Calculated properties

Crystal & System & Functional & Remark & Result \\
\hline
gaseous SiClBr3 & name: tribromochlorosilane & PBE0-D3(BJ)//ωB97X-D3(BJ) & - & vertical ionization energy 10.40 eV; adiabatic ionization energy 10.21 eV \\
gaseous Rh(CO)3(NO) & name: tricarbonyl(nitrosyl)rhodium & B2GP-PLYP-D3(BJ)//ωB97X-D3(BJ) & not checked against measurements; the double hybrid and the other functionals disagree; spin-contaminated; an electronic state is unsure & vertical ionization energy 10.26 eV \\
gaseous Ti(NMe2)(OH) & name: (dimethylamido)(hydroxo)titanium & r2SCAN-D4//ωB97X-D3(BJ) & not checked against measurements & vertical ionization energy 6.31 eV; adiabatic ionization energy 6.14 eV; vertical electron affinity 0.16 eV; adiabatic electron affinity 0.23 eV; anion vertical detachment energy 0.27 eV \\
gaseous SnF4(PH3) & name: tetrafluoro(phosphine)tin & B2GP-PLYP-D3(BJ)//ωB97X-D3(BJ) & not checked against measurements & vertical ionization energy 11.95 eV; adiabatic ionization energy (the cation is in loosely held pieces) 9.91 eV; vertical electron affinity 0.66 eV; adiabatic electron affinity (the anion is in loosely held pieces) 2.00 eV; anion vertical detachment energy (the anion is in loosely held pieces) 4.18 eV \\
gaseous WHCl5 & name: pentachlorohydridotungsten & r2SCAN-D4//ωB97X-D3(BJ) & not checked against measurements & vertical ionization energy 10.04 eV; adiabatic ionization energy (the cation is rearranged) 7.57 eV; vertical electron affinity 3.02 eV; adiabatic electron affinity 3.57 eV; anion vertical detachment energy 3.67 eV \\
gaseous Ru(CO)(CNMe) & name: carbonyl(methyl isocyanide)ruthenium & ωB97M-V//ωB97X-D3(BJ) & not checked against measurements; a ground state's spin is unsure & vertical ionization energy 6.53 eV; vertical electron affinity 0.35 eV; adiabatic electron affinity 0.77 eV \\
gaseous InCl2(NHtBu) & name: (tert-butylamido)dichloroindium & ωB97M-V//ωB97X-D3(BJ) & not checked against measurements & vertical ionization energy 9.03 eV; vertical electron affinity 0.32 eV; adiabatic electron affinity 1.76 eV; anion vertical detachment energy 2.98 eV \\
gaseous SiMe2Br2 & name: dibromodimethylsilane & B2GP-PLYP-D3(BJ)//ωB97X-D3(BJ) & not checked against measurements & vertical ionization energy 10.25 eV; adiabatic ionization energy 9.70 eV; adiabatic electron affinity 0.25 eV; anion vertical detachment energy 2.21 eV \\
gaseous Cu(acac)(PH3) & name: (acetylacetonato)(phosphine)copper & PBE0-D3(BJ)//ωB97X-D3(BJ) & not checked against measurements; the double hybrid and the other functionals disagree & vertical ionization energy 7.42 eV; adiabatic ionization energy 6.97 eV \\
gaseous WSCl3 & name: trichlorosulfidotungsten & PBE0-D3(BJ)//ωB97X-D3(BJ) & not checked against measurements & vertical ionization energy 8.00 eV; adiabatic ionization energy 7.68 eV; vertical electron affinity 2.22 eV; adiabatic electron affinity 2.47 eV; anion vertical detachment energy 2.74 eV \\
gaseous (SiMe2OMe)2O & name: 1,3-dimethoxytetramethyldisiloxane & ωB97M-V//ωB97X-D3(BJ) & - & vertical ionization energy 9.89 eV \\
gaseous H3PO3 & name: phosphonic acid & r2SCAN-D4//ωB97X-D3(BJ) & this method's mean absolute error is over its lab check's limit & vertical ionization energy 11.18 eV \\